Crystal  Space group  Functional  E_form [eV atom⁻¹]
Mg3Zr4N7  I4/mmm, no. 139  r2SCAN+rVV10  -1.71